Computed values

NF3 adsorption on fluorinated bixbyite In2O3(111), bridging F coverage 3.4 nm⁻², coverage 0.56 per nm², reacted: split into NO (with O from the surface, unbound) and 3 × F (on In), 3 F-N bonds opened by rev-vdW-DF2//r2SCAN+rVV10 (remark: not checked against measurements; other products may be lower) -> reactive adsorption energy from the gas (negative if exothermic) -4.26 eV